DFT results

Q: What does HSE06+D3(BJ) give for a sheet of TaW4S8Se2 in Cm (2 layers)?
A: The work function is 5.85 eV.

Q: What does DFT-r2SCAN give for the (110) surface plane of CoFeMnTi in F-43m, No. 216 (film 8.1 angstroms in thickness) (remark: doubtful)?
A: The work function is 4.59 eV.

Q: What does DFT-PBEsol give for the (110) surface plane of InRu2Ta in P4/mmm, No. 123 (film 6.7 angstroms in thickness)?
A: The work function is 4.69 eV.

Q: What does optB88-vdW give for the (100) surface plane of Mo2Ti3WC6 in C2/m, No. 12 (film 13.7 angstroms in thickness)?
A: The work function is 4.21 eV.

Task: estimate the DFT-HSE06 result for the (010) surface plane of MoTiV2O8 in Immm, No. 71 (film 9.8 angstroms in thickness).
Answer: work function 5.22 eV

Q: What does DFT-r2SCAN give for the (101) surface plane of SnInCu in P4_2/mmc, No. 131 (film 14.6 angstroms in thickness)?
A: The work function is 4.29 eV.

Task: estimate the HLE17 result for the (0001) surface of La2Pd6Al in R-3m (5.8 Å film).
Answer: work function 4.37 eV

Q: What does DFT-PBEsol give for the (10-10) surface plane of GaIn2La3 in P-3m1, No. 164 (film 18.8 angstroms in thickness)?
A: The work function is 3.08 eV.

Q: What does DFT (LDA) give for the (110) surface plane of GaNi2V in P4/mmm, No. 123 (film 7.4 angstroms in thickness)?
A: The work function is 4.61 eV.

Q: What does DFT-PBEsol give for a film, in (110) orientation, of Zn2Ag6Au (approximately 11 Å thick, indexed in the ordered unit cell, with In on the outermost Ag sites) (remark: doubtful: the cells may differ in a second way, such as a distortion that only some of them made, so their differences needn't come from the stated change)?
A: The work function is 4.31 eV.

Q: What does DFT-r2SCAN give for a film, in (100) orientation, of CuPd2Sc (t_film ≈ 10 Å, surface ∥ parent {110}_tet, Ag replacing the outermost Cu)?
A: The work function is 3.93 eV.

Q: What does DFT-r2SCAN give for the (110) surface plane of NbTi8 in I4/mmm, No. 139 (film 18.4 angstroms in thickness)?
A: The work function is 4.18 eV.

Task: estimate the DFT (LDA) result for the (110) surface plane of GaAgPd2 in P4/mmm, No. 123 (film 4.1 angstroms in thickness).
Answer: work function 4.64 eV

Task: estimate the DFT-PBEsol result for the (001) surface plane of ZrCaP in P4/nmm, No. 129 (film 7.7 angstroms in thickness) (remark: doubtful).
Answer: work function 2.14 eV

Q: What does DFT-r2SCAN give for the (110) surface of Mo3Cr4 in I4/mmm (4.2 Å film)?
A: The work function is 4.58 eV.

Q: What does DFT-r2SCAN give for the (010) surface plane of SnIn5Ag2 in Cm, No. 8 (film 4.8 angstroms in thickness)?
A: The work function is 4.12 eV.

Task: estimate the DFT-r2SCAN result for the (001) surface plane of Ga3Ag3Ca in P2_1/m, No. 11 (film 8.9 angstroms in thickness).
Answer: work function 4.08 eV

Q: What does r²SCAN+rVV10 give for the (11-20) surface plane of AlAgCo2 in P3m1, No. 156 (film 5.4 angstroms in thickness)?
A: The work function is 4.25 eV.

Task: estimate the rev-vdW-DF2 result for a 2D slab of Mo3NbS8 in Cm, No. 8 (2-layer).
Answer: work function 6.00 eV

Q: What does r²SCAN+rVV10 give for the (001) surface plane of TaHfSi in I4/mmm, No. 139 (film 7.2 angstroms in thickness)?
A: The work function is 3.37 eV.

Q: What does DFT-PBEsol give for the (001) surface plane of CrHf2N3 in I4/mmm, No. 139 (film 19.7 angstroms in thickness)?
A: The work function is 2.40 eV.

Task: estimate the r²SCAN+SOC result for the (100) surface plane of ordered Ta0.875Nb0.125 in I4/mmm, No. 139 (film 9.3 angstroms in thickness).
Answer: work function 4.89 eV

Task: estimate the mTASK result for the (110) surface of ScPdAuZn in F-43m (13.5 Å film).
Answer: work function 3.44 eV

Q: What does DFT-r2SCAN give for the (110) surface plane of InPdPtZr in F-43m, No. 216 (film 6.9 angstroms in thickness)?
A: The work function is 4.11 eV.

Task: estimate the DFT-PBEsol result for the (010) surface of HfZrGe2 in Pmc21 (10.7 Å film).
Answer: work function 3.84 eV

Task: estimate the DFT-r2SCAN result for the (110) surface plane of PdRu4Ti5 in P4/mmm, No. 123 (film 8.7 angstroms in thickness).
Answer: work function 4.45 eV

Q: What does DFT (LDA) give for the (100) surface plane of Bi2Sc2Sr2S in I4/mmm, No. 139 (film 12.2 angstroms in thickness)?
A: The work function is 2.53 eV.

Q: What does DFT-r2SCAN give for the (10-10) surface plane of PdTiGe in P6_3mc, No. 186 (film 10.9 angstroms in thickness)?
A: The work function is 4.73 eV.

Q: What does DFT-r2SCAN give for the (010) surface plane of VNbC in Pnma, No. 62 (film 8.9 angstroms in thickness)?
A: The work function is 3.39 eV.

Q: What does OFR2 give for the (001) surface plane of ZnNiAs in P4/nmm, No. 129 (film 16.6 angstroms in thickness)?
A: The work function is 4.45 eV.

Q: What does HISS give for the (11-20) surface of Au2CuSn3 in P6322 (11.1 Å film)?
A: The work function is 4.57 eV.

Q: What does TASK give for the (11-20) surface plane of AlTaN2 in P3m1, No. 156 (film 7.8 angstroms in thickness)?
A: The work function is 2.77 eV.